Compound, Symmetry, Functional, Density of states within about 0.4 eV of the Fermi level [states/eV per atom]
Ge3Sb2Se6, R3m, rVV10, 0.184